Co (P63/mmc), diffusion of interstitial C, FM, fastest axis, in the (001) plane, p_CH4 = p_H2 = 1 bar, dilute approx., compound phases excluded by RPBE + harmonic transition-state theory (remark: this method missed its lab check on diffusivities) => log10 permeability in atoms/(m·s) at 100 °C -13.1, log10 permeability in atoms/(m·s) at 400 °C 5.4, log10 permeability in atoms/(m·s) at 800 °C 14.2
aqueous [Sb(C3H2O4)(OH)4]⁻, octahedral, singlet, ligand bound by 2 carboxyl O; ligand, in any protonation state: malonate by ωB97M-V/SMD//B3LYP-D4 with no outer waters => partial charge on Sb from IAO population analysis 2.40 e, IAO charge of malonate -1.31 e, mean IAO fragment charge per hydroxido ligand -0.52 e, intrinsic atomic orbital (IAO) charge of the most positive hydrogen 0.405 e
bare wurtzite ZnO(10-10), ordered monolayer of the carboxylic acid C7HF5O2 (R-COOH → RCOO* + H*, R = pentafluorophenyl, H* on a surface anion) by BEEF-vdW on rev-vdW-DF2 geometries (remark: not checked against measurements; a small difference, which magnifies errors) => energy change per molecule added on taking the packing density from 2.39 to 2.98 per nm² (negative if energy is released) -2.9 eV, energy change per molecule added on taking the packing density from 2.98 to 3.98 per nm² (negative if energy is released) -1.8 eV
the reaction CHCHCCHCH* → CHCHCCHC* + H* on Al/Cu-terminated η2-CuAl(001) (axes b < c < a) by optB88-vdW//rev-vdW-DF2 (remark: the same calculation in rev-vdW-DF2 missed its lab check) => forward activation barrier from the adsorbed reactant 1.91 eV
uncharged 180° DW, NbOI2-type monolayer NbOF2, started between two pairs of chains, two walls per 2 cells by PBEsol (remark: not checked against measurements; the wall may be at a saddle, and functionals differ widely) => domain wall formation energy (< 0 when stripe domains are lower in energy) -0.96 meV/Å, maximum polar displacement between domain walls normalized to the single-domain value 1.08
amorphous In-Ga-Zn oxide (In:Ga:Zn = 4:1:1), O atom (bonded to 2 In, 1 Ga and 1 Zn; 2.66 Å from the defect) at interstitial H (charge +1; as a hydroxyl; nearest metals Zn at 2.4 Å, Zn at 2.5 Å, In at 2.6 Å, Ga at 2.6 Å and Ga at 2.8 Å) by r²SCAN (remark: not checked against measurements; a learned potential made the glass; without the cell's charged background, about 0.2 eV higher per unit of positive charge; with the core hole its sign may differ) => O 1s binding energy shift in the initial-state approximation, relative to the O mean in the pristine film 0.44 eV, initial-state chemical shift of the O 1s XPS binding energy from the same atom's defect-free value 0.14 eV
scission of surface-bound Si(CH3)3 into surface-bound Si(CH3)2 and CH3 on Pt(111) by harmonic transition-state theory on rev-vdW-DF2 (remark: this method missed its lab check on barriers) => log10(k_1/s⁻¹), forward step, T = 200 °C 8.4, log10(k_1/s⁻¹), forward step, T = 300 °C 9.2, log10(k_1/s⁻¹), forward step, T = 400 °C 9.7, log10 of the backward rate constant in site⁻¹ s⁻¹ at 300 °C and unit coverages 3.2
the gas-phase oxidative addition Rh(CH2CHCH2)(CO)2 + CH4 → RhH(CH2CHCH2)(CH3)(CO)2 by ωB97X-D3(BJ) => first reactant's Hirshfeld charge on rhodium 0.16 e, bond distance d(C–H) (reactant 2, reacting bond) 1.10 Å, Mayer's bond order for the reacting carbon-hydrogen bond in the second-listed reactant 1.00, Hirshfeld charge on C in the second reactant -0.17 e
CH3CH2O adsorbate on Ru(0001) predosed with 1.3 hfac per square nanometre, 1.59 nm² cell, hfac: hexafluoroacetylacetonate by optB88-vdW//rev-vdW-DF2 (remark: the same calculation in rev-vdW-DF2 missed its lab check on clean surfaces; the clean surface's cell may differ in width) => coverage-induced change in adsorption energy from the clean surface (positive if weaker) -0.26 eV
W (Im-3m), interstitial sulfur atom at a ⟨100⟩-type edge dislocation, b = ⟨100⟩, line direction ⟨011⟩, slip plane (011), defect spacing of 8.9 Å along the line by PBEsol (remark: the same calculation in r2SCAN missed its lab check) => E_b to the dislocation, positive if attractive 7.87 eV
tetragonal rutile SnO2, Zn–H complex (Zn_Sn–H_i), charge 0, spin 1/2, about C1 symmetry, nucleus: Sn with 6 O at 2.05 to 2.08 Å, 4.85 Å from the atom with the most spin by HSE06 (remark: the isotropic part lacks core polarization) => ¹¹⁹Sn isotropic hyperfine parameter 12.3 MHz, ¹¹⁹Sn dipolar hyperfine coupling T (A∥ = a_iso + 2T) -1.06 MHz
gaseous HfMe3, name: trimethylhafnium by binary-encounter-Bethe (BEB) theory on G0W0 levels//ωB97X-D3(BJ) (remark: not checked against measurements) => σ_ion (total, electron impact, 50 eV) 15.8 Å², σ_ion (total, electron impact, 70 eV) 16.1 Å², σ_ion (total, electron impact, 100 eV) 15.3 Å², σ_ion (total, electron impact, 200 eV) 11.7 Å², σ_ion (total, electron impact, 500 eV) 6.70 Å², σ_ion (total, electron impact, 1000 eV) 4.02 Å²
O vacancy near the interface of ZrO2/SiO2 on Si(001), 1.7 Å into amorphous SiO2 from interface 3 (second SiO2/ZrO2 interface), site bonded to 2 Si by HSE06 (remark: one site in one model) => total spin magnetic moment (q = +1) 1 Bohr magnetons, shortest Si-Si distance across the vacancy in charge state +1 3.78 Å, highest Hirshfeld atomic spin density, on Si, q = +1 0.62 Bohr magnetons
HfZrO4 (Pc), Si–Sr complex (Si_Hf–Sr_Hf), polar orthorhombic phase, alternating Hf/Zr (001) layers, charge state -1, S = 1/2, approximately C1 symmetry by HSE06 (remark: this charge is never the stable one) => summed spin population Σρ(Hf) -0.01 electrons, summed spin population Σρ(O) 1.02 electrons, summed spin population Σρ(Si) 0.00 electrons, summed spin population Σρ(Sr) 0.01 electrons, summed spin population Σρ(Zr) -0.01 electrons
c-BN:C (F-43m) with C_B on 6.25% of B sites, 5.3×10²¹ cm⁻³, neutral dopant in a 3m configuration, repeated periodically, cell clamped at the dopant-free r2SCAN lattice, SO coupling ignored by LAK on r2SCAN geometries (remark: not checked against measurements) => calculated host bandgap before doping 5.528 eV, calculated gap between occupied and unoccupied bands of the doped supercell at the sampled k-points 1.005 eV
Si, Zn–C complex (Zn_Si–C_i), total magnetization (μB): 1 for q = -1, 0 for q = -2, metastable minimum for q = -1 by DD-r2SCAN (remark: the same atoms are lower as another defect) => ΔQ in the one-dimensional configuration coordinate diagram (-1/-2) 0.91 amu^½ Å, maximum atomic displacement between charge states -1 and -2 0.10 Å
NbN (P-6m2), vacancy-mediated migration of Fe, on the N sublattice, in a pair with one N vacancy by PBEsol on r2SCAN geometries (remark: the same calculation in r2SCAN missed its lab check) => Q at fixed vacancy concentration 1.19 eV
gas-phase protolysis Ti(N(CH3)2)2Cl2 + HI → Ti(N(CH3)2)2ClI + HCl by r2SCAN-D4//ωB97X-D3(BJ) (remark: the same calculation in ωB97M-V missed its lab check on activation energies) => enthalpy of activation at 298 K (singlet pathway, from separated reactants) 26.3 kJ/mol
an extra Co atom in amorphous Sc2O3, charge +2, mean over cells by r²SCAN (remark: a learned potential made the glass) => Q_Bader(Co) at the saddle point of the migration path 1.17 e, M_tot (migration transition state) 3 Bohr magnetons, shortest interatomic distance to Co at the migration transition state 1.87 Å, strain energy of the glass at the transition state of migration 3.38 eV
hydroxylated monoclinic HfO2(001), with 7.6 bridging OH per nm², N atom (in C11H24HfN3; bonded to 2 C and Hf, and to Hf of the surface) of reacted HfCp(NMe2)3 (turned into C11H24HfN3 (with H from the slab, on Hf and O)), coverage 0.95 per nm² by PBEsol ΔSCF on r2SCAN+rVV10 geometries (remark: its lab check passed, but had no case like this; other products may be lower) => BE(N 1s) relative to E_vac of the surface prior to adsorption (single-line experimental calibration) 403.47 eV
InGaZnO4 (P2/m), W-on-Ga substitution (W_Ga), Ga and Zn ordered in rows, charge +2, spin 1/2, about Cs symmetry, nucleus: W with 5 O at 1.84 to 2.11 Å, part of the defect and with the most spin by HSE06 (remark: transition-metal guests' couplings missed their lab check; sensitive to the k-mesh; much of the isotropic part may be the PAW potential's error; the PAW potential made test molecules' isotropic parts too large; the orbital term is left out, and may be large; the isotropic part lacks core polarization; in a test radical the isotropic part was over 25% off the all-electron value) => principal ¹⁸³W hyperfine coupling constant (smallest in magnitude) -98.8 MHz, ¹⁸³W A-tensor principal component with the second-largest absolute value -125 MHz, ¹⁸³W principal hyperfine coupling constant of largest magnitude -209 MHz
formation of Si(ONH2)(SiH3)(OSiH3)2 and H2 from NH2OH and SiH(SiH3)(OSiH3)2 in aqueous solution, 1 M undissociated species in pure water, implicit solvent only by r2SCAN-D4/SMD//B3LYP-D4 (remark: checked against only a few measurements) => Δ_rG(25 °C) -86.9 kJ/mol
P adatom on Au(111) by transition-state theory on r2SCAN+rVV10 (remark: this method missed its lab check on barriers) => k_hop per path along the easiest direction (T = 25 °C) 1e+06 s⁻¹, k_hop per path along the easiest direction (T = 100 °C) 2.4e+07 s⁻¹, k_hop per path along the easiest direction (T = 250 °C) 8.5e+08 s⁻¹, k_hop per path along the easiest direction (T = 400 °C) 6.1e+09 s⁻¹
amorphous ternary oxide containing gallium and zinc in a mole ratio of 1 to 1, O atom (bonded to 2 Ga and 2 Zn; 3.47 Å from the defect) at interstitial H (charge -1; as H on metal; nearest metals Zn at 1.7 Å, Zn at 1.7 Å, Ga at 3.1 Å, Ga at 3.2 Å and Ga at 3.4 Å) by r²SCAN (remark: such values missed their lab check; a learned potential made the glass; usually not the lowest form at this charge) => ¹⁷O QCC (C_Q) -3.36 MHz, asymmetry parameter η of the electric field gradient tensor 0.38